Simulation summary

HISS predicts that C on Si's site near the interface of SiO2 on the polar faces of 4H-SiC (0.9 Å into the amorphous SiO2 from interface 2, the C face, (000-1), of 4H-SiC against SiO2, at a site bonded to 1 C + 3 O) (remark: one site in one model; shallow levels aren't counted) has a q (stable for all EF in the 4H-SiC gap) of 0.00 e.